Relaxed structures from a DFT study of interstitial Cu at the P core of the 90° Shockley partial in InP (F-43m)

They can include metastable forms and reference structures, such as a clean host or a free molecule. Learned potentials proposed many of the starting structures, and made any amorphous part.

The defect in the dipole's cell (CuIn288P288, charge -1), relaxed in r2SCAN:
577
Lattice="20.4103 -20.5032 0.021 22.9027 20.5032 -0.0398 0 0 16.707" pbc="T T T"
In 23.625 -16.673 0.014
P 11.423 -10.65 0.017
In 30.635 -6.524 0.007
In 8.946 -6.375 0.017
P 30.622 -4 -0.005
P 37.648 -3.864 0.036
P 8.847 -3.82 0.018
In 3.962 -2.992 0.011
In 1.128 0.419 0.01
In 8.19 0.397 0.037
P 36.927 3.009 -0.016
In 31.963 3.755 0.044
In 17.385 3.912 -0.01
P 31.921 6.344 0.02
P 24.613 6.406 -0.014
P 17.444 6.457 -0.003
In 27.041 7.236 -0.007
In 19.836 7.292 -0.013
In 34.33 7.273 -0.017
P 19.838 9.845 -0.004
P 27.06 9.802 -0.01
In 15.03 10.661 0.022
In 22.237 10.693 -0.014
In 29.479 10.662 0.004
P 29.439 13.228 -0.014
P 22.177 13.251 -0.014
In 17.358 14.081 0.008
In 24.585 14.094 -0.02
P 24.452 16.651 -0.031
In 19.613 17.514 -0.015
P 3.549 -0.452 0.072
P 14.978 13.214 0.073
In 32.934 -2.992 0.183
In 14.544 0.598 0.192
P 32.394 -0.495 0.403
In 12.058 0.594 1.462
P 12.744 -3.721 1.929
In 12.665 -6.298 2.031
P 22.94 -0.43 2.046
In 25.403 0.412 1.953
In 34.073 0.569 1.981
P 11.435 3.038 2.013
P 25.741 2.966 2.047
In 28.216 3.765 2.043
In 6.766 3.886 2.034
In 13.796 3.944 2.042
In 9.076 7.274 2.026
P 17.641 -17.496 2.106
In 20.052 -16.653 2.106
P 19.922 -14.099 2.098
P 27.093 -14.072 2.065
In 22.326 -13.258 2.093
In 15.113 -13.184 2.105
P 22.268 -10.705 2.088
P 29.454 -10.689 2.069
P 15.066 -10.624 2.095
In 24.665 -9.861 2.086
In 31.866 -9.894 2.081
In 10.214 -9.769 2.116
In 17.49 -9.789 2.096
P 31.84 -7.359 2.082
P 24.658 -7.317 2.083
P 10.226 -7.182 2.104
P 17.517 -7.231 2.098
In 27.055 -6.506 2.079
In 19.942 -6.391 2.089
P 27.066 -3.972 2.071
P 5.22 -3.83 2.112
P 20.082 -3.834 2.091
In 29.443 -3.193 2.084
In 22.507 -2.966 2.069
In 36.457 -3.018 2.129
In 7.642 -2.924 2.144
In 15.269 -2.925 2.055
P 29.74 -0.703 2.121
P 15.902 -0.44 2.111
P 36.343 -0.44 2.067
In 4.795 0.421 2.139
In 18.273 0.432 2.098
In 40.891 0.46 2.06
P 4.403 2.966 2.077
P 18.515 2.99 2.075
P 33.329 3.003 2.137
In 20.912 3.856 2.072
In 35.737 3.926 2.093
P 28.269 6.347 2.066
P 21.01 6.415 2.076
P 13.848 6.477 2.074
P 35.597 6.469 2.074
In 30.704 7.198 2.117
In 16.247 7.283 2.084
In 23.415 7.272 2.073
P 16.238 9.831 2.101
P 23.438 9.833 2.076
P 30.715 9.789 2.089
In 18.629 10.681 2.084
In 25.852 10.683 2.074
P 18.572 13.235 2.086
P 25.81 13.246 2.072
In 20.962 14.093 2.076
In 28.227 14.112 2.077
P 20.829 16.649 2.066
In 23.222 17.504 2.058
P 22.875 20.054 2.057
In 34.187 -6.414 2.175
P 34.086 -3.85 2.279
P 7.246 -0.385 2.257
Cu 31.857 -0.439 2.734
P 12.32 -0.423 3.851
P 30.605 -4.116 4.143
In 11.636 -2.887 4.088
In 28.722 0.382 4.121
P 14.932 2.974 4.114
P 7.886 3.096 4.144
In 24.528 3.838 4.133
In 10.276 3.933 4.113
P 10.267 6.475 4.117
In 27.052 7.253 4.141
P 21.24 -17.525 4.196
In 23.64 -16.672 4.191
P 16.319 -14.064 4.193
P 23.515 -14.118 4.183
In 25.91 -13.268 4.172
In 18.734 -13.226 4.19
P 11.419 -10.678 4.198
P 18.685 -10.671 4.182
P 25.85 -10.719 4.172
In 28.248 -9.896 4.164
In 13.833 -9.761 4.178
In 21.096 -9.827 4.179
P 28.229 -7.362 4.166
P 21.119 -7.272 4.176
P 13.851 -7.178 4.154
In 30.643 -6.621 4.182
In 16.301 -6.359 4.184
In 23.522 -6.412 4.172
In 9.024 -6.245 4.195
P 23.633 -3.859 4.171
P 37.691 -3.873 4.188
P 16.416 -3.797 4.188
P 9.06 -3.64 4.202
In 3.936 -3.002 4.191
In 18.882 -2.959 4.172
In 26.036 -3.005 4.167
P 3.554 -0.457 4.184
P 26.332 -0.458 4.155
P 19.349 -0.429 4.227
P 39.779 -0.42 4.172
In 1.153 0.427 4.171
In 14.715 0.401 4.188
In 21.782 0.436 4.159
In 37.398 0.513 4.163
P 29.398 2.883 4.157
P 22.1 2.987 4.154
P 36.941 3.036 4.188
In 31.936 3.607 4.248
In 17.319 3.841 4.154
In 39.36 3.886 4.17
P 31.918 6.243 4.194
P 17.411 6.402 4.168
P 24.627 6.406 4.151
In 34.313 7.237 4.171
In 12.663 7.29 4.162
In 19.807 7.259 4.162
P 12.645 9.828 4.165
P 19.823 9.817 4.167
P 27.085 9.828 4.155
In 15.037 10.668 4.184
In 22.222 10.676 4.164
In 29.508 10.709 4.164
P 14.995 13.216 4.21
P 22.167 13.235 4.163
P 29.507 13.294 4.157
In 17.378 14.075 4.177
In 24.573 14.083 4.159
P 24.434 16.639 4.152
In 19.645 17.523 4.159
In 32.869 -3.077 4.41
In 8.367 0.578 4.386
P 32.165 -0.603 4.959
In 10.852 0.583 5.654
P 30.138 -0.671 5.962
P 36.177 -0.475 6.149
In 29.561 -3.159 6.215
P 11.444 3.031 6.175
P 18.49 2.986 6.247
P 25.708 2.994 6.238
In 20.9 3.843 6.237
In 28.166 3.834 6.205
In 13.833 3.857 6.218
P 13.844 6.413 6.23
P 21.004 6.406 6.248
P 28.249 6.395 6.24
In 30.696 7.209 6.249
In 9.075 7.265 6.219
In 23.413 7.26 6.237
P 23.432 9.822 6.249
P 30.711 9.797 6.249
In 25.848 10.666 6.242
P 25.799 13.228 6.244
In 28.214 14.089 6.239
P 20.836 16.646 6.25
In 23.229 17.508 6.249
P 17.646 -17.505 6.304
In 20.055 -16.652 6.292
P 19.926 -14.097 6.282
P 27.091 -14.079 6.275
In 22.331 -13.251 6.274
In 15.081 -13.216 6.276
P 15.051 -10.651 6.261
P 22.28 -10.694 6.269
P 29.453 -10.694 6.256
In 31.857 -9.887 6.282
In 10.213 -9.772 6.281
In 17.477 -9.812 6.267
In 24.679 -9.838 6.256
P 31.844 -7.352 6.289
P 17.513 -7.254 6.258
P 24.692 -7.287 6.258
P 10.223 -7.185 6.28
In 27.095 -6.467 6.254
In 34.222 -6.494 6.336
In 19.935 -6.404 6.262
In 12.661 -6.3 6.265
P 5.198 -3.86 6.27
P 27.163 -3.919 6.25
P 20.069 -3.849 6.256
P 12.73 -3.717 6.27
In 22.489 -2.981 6.259
In 36.497 -3.029 6.264
In 7.607 -2.932 6.268
In 15.234 -2.909 6.298
P 6.998 -0.443 6.32
P 22.89 -0.441 6.269
In 4.631 0.413 6.311
In 18.112 0.441 6.3
In 25.284 0.457 6.26
In 40.939 0.452 6.257
P 4.392 2.971 6.267
In 35.672 3.849 6.288
In 6.766 3.875 6.261
P 35.567 6.409 6.26
In 16.231 7.268 6.254
P 16.231 9.821 6.268
In 18.628 10.664 6.256
P 18.579 13.216 6.257
In 20.967 14.089 6.255
P 22.934 20.065 6.25
P 34.164 -3.95 6.407
P 15.653 -0.374 6.412
P 33.26 2.905 6.388
In 33.827 0.402 6.673
P 10.579 -0.441 8.029
In 29.09 0.411 8.143
P 26.597 -0.44 8.247
In 37.34 0.395 8.229
In 25.907 -13.209 8.348
P 25.874 -10.661 8.347
In 28.279 -9.831 8.34
P 28.294 -7.279 8.344
P 13.881 -7.232 8.33
In 23.533 -6.404 8.347
P 30.767 -3.891 8.338
P 16.462 -3.842 8.345
P 23.668 -3.844 8.341
In 26.077 -2.969 8.325
In 11.262 -2.909 8.262
P 19.333 -0.447 8.346
P 39.744 -0.448 8.321
In 21.73 0.45 8.335
P 7.945 2.971 8.325
P 22.078 2.995 8.335
P 29.395 2.954 8.286
P 15.013 3.107 8.33
In 10.304 3.885 8.274
In 17.385 3.915 8.341
In 24.504 3.861 8.323
In 39.307 3.856 8.347
P 10.264 6.431 8.298
P 24.607 6.417 8.336
P 17.443 6.461 8.344
In 12.665 7.241 8.319
In 27.035 7.247 8.334
In 34.31 7.245 8.346
In 19.837 7.292 8.34
P 12.653 9.78 8.33
P 27.056 9.81 8.338
In 22.237 10.687 8.342
In 29.479 10.657 8.339
P 22.176 13.245 8.347
P 29.438 13.224 8.333
In 17.378 14.04 8.346
In 24.585 14.088 8.339
P 24.454 16.645 8.338
In 19.627 17.497 8.338
P 21.244 -17.527 8.382
In 23.636 -16.662 8.375
P 16.288 -14.088 8.37
P 23.525 -14.104 8.363
In 18.709 -13.237 8.367
P 11.413 -10.673 8.375
P 18.673 -10.677 8.36
In 13.837 -9.802 8.355
In 21.089 -9.825 8.355
P 21.123 -7.265 8.353
In 8.943 -6.375 8.37
In 16.319 -6.395 8.351
In 30.696 -6.45 8.363
P 37.674 -3.915 8.352
P 8.845 -3.82 8.371
In 3.965 -2.996 8.373
In 18.902 -2.981 8.35
P 3.567 -0.455 8.447
In 1.156 0.423 8.41
In 8.191 0.396 8.392
P 36.897 2.939 8.363
In 31.875 3.752 8.408
P 31.893 6.336 8.361
P 19.835 9.844 8.35
In 15.039 10.64 8.366
P 14.992 13.188 8.409
In 14.545 0.597 8.545
In 33.168 -3.092 8.586
P 33.91 -0.621 9.18
In 12.059 0.592 9.815
P 35.947 -0.62 10.132
P 12.741 -3.721 10.283
P 29.994 -0.516 10.303
In 25.363 0.437 10.334
P 27.093 -14.071 10.42
In 22.327 -13.246 10.447
P 15.032 -10.689 10.449
P 22.284 -10.69 10.44
P 29.449 -10.694 10.424
In 31.859 -9.915 10.43
In 17.459 -9.826 10.449
In 24.684 -9.829 10.437
P 31.836 -7.383 10.431
P 24.707 -7.275 10.432
In 19.929 -6.405 10.442
In 27.109 -6.433 10.426
In 12.662 -6.299 10.384
P 27.202 -3.877 10.409
P 20.074 -3.844 10.444
In 29.602 -3.06 10.416
In 22.498 -2.969 10.423
In 15.264 -2.925 10.412
P 22.92 -0.429 10.404
In 40.834 0.439 10.437
P 4.41 2.966 10.434
P 11.437 3.035 10.366
P 18.515 2.996 10.43
P 25.712 2.984 10.403
In 35.542 3.71 10.431
In 28.172 3.805 10.405
In 6.771 3.887 10.388
In 13.798 3.939 10.396
In 20.912 3.862 10.433
P 35.511 6.312 10.423
P 21.009 6.421 10.434
P 28.251 6.375 10.42
P 13.851 6.472 10.427
In 9.075 7.269 10.379
In 16.25 7.279 10.437
In 23.417 7.272 10.433
P 23.437 9.833 10.435
P 30.707 9.808 10.435
In 18.629 10.677 10.443
In 25.854 10.676 10.433
P 25.81 13.24 10.431
In 20.957 14.088 10.436
In 28.228 14.105 10.429
P 20.817 16.644 10.434
In 23.211 17.502 10.42
P 22.836 20.05 10.425
P 17.64 -17.511 10.462
In 20.049 -16.652 10.463
P 19.92 -14.098 10.452
In 15.031 -13.269 10.457
In 10.212 -9.768 10.466
P 17.504 -7.259 10.451
P 10.224 -7.182 10.456
P 5.223 -3.837 10.47
In 36.489 -3.13 10.456
In 7.643 -2.927 10.5
P 15.898 -0.44 10.469
In 4.809 0.421 10.506
In 18.266 0.438 10.462
P 33.032 2.869 10.549
In 30.683 7.226 10.453
P 16.238 9.826 10.457
P 18.565 13.232 10.453
In 34.213 -6.548 10.552
P 7.256 -0.387 10.615
P 34.146 -4.015 10.708
In 32.302 0.401 10.898
P 12.319 -0.423 12.206
In 28.799 0.403 12.349
In 11.636 -2.885 12.442
In 37.037 0.413 12.431
P 21.247 -17.528 12.544
In 23.644 -16.669 12.543
P 16.282 -14.107 12.538
P 23.515 -14.115 12.533
In 18.702 -13.25 12.536
In 25.909 -13.262 12.524
P 11.419 -10.679 12.545
P 18.673 -10.69 12.531
P 25.851 -10.712 12.523
In 28.248 -9.887 12.515
In 13.831 -9.766 12.526
In 21.087 -9.835 12.527
P 21.124 -7.277 12.522
P 28.231 -7.348 12.516
P 13.852 -7.182 12.504
In 30.645 -6.617 12.521
In 16.3 -6.363 12.534
In 23.528 -6.408 12.515
In 9.024 -6.244 12.547
P 30.617 -4.1 12.485
P 23.656 -3.853 12.506
P 16.416 -3.799 12.541
In 3.934 -3.006 12.545
In 18.881 -2.959 12.525
In 26.062 -2.996 12.491
P 3.545 -0.461 12.536
P 26.412 -0.45 12.47
P 39.537 -0.435 12.455
In 1.141 0.422 12.521
In 14.713 0.403 12.545
In 21.785 0.438 12.529
P 29.363 2.921 12.512
P 14.933 2.975 12.47
P 22.1 2.989 12.515
P 36.859 2.967 12.501
P 7.889 3.093 12.497
In 17.32 3.844 12.511
In 24.529 3.84 12.511
In 39.297 3.835 12.493
In 10.278 3.928 12.466
P 17.411 6.405 12.527
P 24.628 6.406 12.514
P 10.267 6.468 12.468
In 27.055 7.248 12.521
In 34.313 7.237 12.512
In 12.663 7.28 12.514
In 19.807 7.263 12.523
P 12.644 9.816 12.516
P 19.82 9.822 12.531
P 27.086 9.823 12.517
In 22.221 10.676 12.523
In 29.505 10.712 12.521
P 22.164 13.235 12.524
P 29.508 13.296 12.512
In 17.366 14.07 12.548
In 24.571 14.08 12.515
P 24.431 16.637 12.508
In 19.604 17.526 12.511
P 37.654 -3.875 12.585
P 9.062 -3.64 12.557
P 19.352 -0.428 12.584
In 31.848 3.772 12.622
P 31.884 6.351 12.566
In 15.043 10.632 12.558
P 15 13.172 12.614
In 8.374 0.576 12.743
In 32.901 -3.135 12.773
P 32.202 -0.651 13.333
In 10.855 0.584 14.012
P 30.148 -0.691 14.216
In 40.825 0.435 14.528
P 11.445 3.032 14.531
P 17.627 -17.513 14.617
In 20.042 -16.663 14.625
P 19.915 -14.106 14.624
P 27.089 -14.082 14.625
In 22.322 -13.257 14.621
In 15.085 -13.213 14.625
P 22.272 -10.7 14.617
P 29.447 -10.701 14.604
P 15.055 -10.648 14.609
In 31.852 -9.894 14.627
In 10.216 -9.766 14.631
In 17.481 -9.81 14.617
In 24.671 -9.843 14.607
P 31.823 -7.362 14.636
P 17.519 -7.252 14.607
P 24.681 -7.292 14.606
P 10.226 -7.181 14.631
In 27.082 -6.469 14.605
In 19.941 -6.402 14.609
In 12.664 -6.296 14.615
P 5.2 -3.862 14.622
P 27.137 -3.92 14.59
P 20.083 -3.847 14.6
P 12.733 -3.714 14.623
In 29.539 -3.184 14.561
In 22.505 -2.978 14.6
In 7.609 -2.933 14.622
P 36.064 -0.462 14.616
P 22.946 -0.443 14.608
In 25.368 0.428 14.622
P 4.393 2.969 14.617
P 18.491 2.986 14.604
P 25.721 2.978 14.606
In 20.902 3.843 14.598
In 28.181 3.795 14.618
In 6.767 3.873 14.612
In 13.833 3.859 14.574
In 35.655 3.858 14.617
P 13.844 6.415 14.588
P 21.005 6.406 14.605
P 28.257 6.37 14.615
P 35.571 6.419 14.601
In 30.682 7.245 14.649
In 9.073 7.26 14.567
In 16.233 7.263 14.618
In 23.414 7.258 14.6
P 16.234 9.814 14.646
P 23.435 9.82 14.606
P 30.707 9.822 14.617
In 18.624 10.676 14.619
In 25.851 10.664 14.603
P 18.567 13.232 14.632
P 25.801 13.226 14.599
In 20.956 14.099 14.609
In 28.216 14.087 14.595
P 20.815 16.659 14.598
In 23.21 17.515 14.592
P 22.855 20.067 14.563
In 34.195 -6.49 14.711
In 36.439 -3.016 14.665
In 15.237 -2.907 14.651
P 6.999 -0.444 14.671
In 4.633 0.411 14.656
In 18.114 0.441 14.657
P 33.245 2.954 14.679
P 34.11 -3.945 14.826
P 15.655 -0.372 14.767
In 33.699 0.453 15.096
P 10.578 -0.441 16.385
In 11.263 -2.909 16.616
P 26.686 -0.457 16.6
In 29.324 0.321 16.562
In 37.366 0.469 16.614
In 10.303 3.888 16.628
P 21.228 -17.53 16.72
P 16.31 -14.066 16.716
P 23.512 -14.117 16.711
In 18.727 -13.226 16.715
In 25.895 -13.23 16.698
P 18.68 -10.667 16.711
P 25.851 -10.688 16.698
In 28.255 -9.871 16.69
In 13.848 -9.785 16.702
In 21.093 -9.822 16.706
P 21.121 -7.263 16.704
P 28.238 -7.332 16.696
P 13.889 -7.218 16.679
In 16.329 -6.386 16.7
In 23.529 -6.405 16.698
P 16.472 -3.835 16.695
P 23.662 -3.847 16.688
In 18.916 -2.979 16.697
In 26.067 -2.956 16.677
P 19.355 -0.446 16.691
P 39.753 -0.43 16.664
In 21.763 0.438 16.674
P 29.489 2.901 16.665
P 7.944 2.972 16.679
P 22.087 2.988 16.688
P 15.012 3.108 16.686
In 24.515 3.847 16.686
In 39.342 3.879 16.677
P 10.263 6.434 16.65
In 12.663 7.25 16.673
P 12.648 9.791 16.683
